MnWS2Se2 (space group P-3m1) by TM (remark: doubtful: it includes the strain energy of another functional's geometry) => formation energy -0.52 eV per atom
GaAl4SbAs4 (space group Imm2) by PET-OMAD-S (machine-learned potential) => formation energy -0.34 eV per atom
Al5N3P2 (space group I4/mmm) by hybrid DFT (HSE06) (remark: doubtful: it includes the strain energy of another functional's geometry) => formation energy -0.43 eV per atom
tetragonal Sn2ZrHfO8 (space group P422) by WC (remark: doubtful: it includes the strain energy of another functional's geometry) => formation energy -2.69 eV per atom
Zr4HfC4 (space group I4/m) by DFT-PBEsol => formation energy -0.88 eV per atom
monoclinic Al2TiTa2W3 (space group Pm) by RPA@r2SCAN => formation energy -0.09 eV per atom
orthorhombic CuPdPTe2 (space group Cmc2_1) by MACE-MPA-0 (machine-learned potential) => formation energy -0.14 eV per atom
anti-ThCr2Si2-type BiLa2O2 by hybrid DFT (HSE06) (remark: doubtful: it includes the strain energy of another functional's geometry) => formation energy -2.85 eV per atom
monoclinic WTaHf2C4 (space group C2/m) by LAK (remark: doubtful: it includes the strain energy of another functional's geometry) => formation energy -0.69 eV per atom
cubic HgBe3S4 (space group P-43m) by MS-PBEl => formation energy -0.74 eV per atom
IrCoIn2 (space group P4/mmm) by DFT (r2SCAN) => formation energy -0.01 eV per atom
Mg2Hg2S3Te (space group R3m) by DFT-PBEsol => formation energy -0.61 eV per atom
cubic CuCoIrW (space group F-43m) by hybrid DFT (HSE06) (remark: doubtful: it includes the strain energy of another functional's geometry) => formation energy -0.01 eV per atom
Sr4Sn3Si (space group Pmm2) by DFT (LDA) (remark: doubtful: it includes the strain energy of another functional's geometry) => formation energy -0.72 eV per atom
LaScO3 (space group P3m1) by DFT-PBEsol => formation energy -3.44 eV per atom
orthorhombic barium cuprate (space group Cmmm) by DFT (r2SCAN) => formation energy -1.75 eV per atom